Task: estimate the PBEsol result for galena (PbS) (Fm-3m) (started as rocksalt).
Answer: theoretical E_gap 0.2 eV
Experiment gives it a band gap of 0.42 eV (NaCl type, 300 K, direct).

Task: estimate the LDA result for rock-salt RbF (Fm-3m) (at 2 GPa).
Answer: electron effective mass m* 0.45 m_0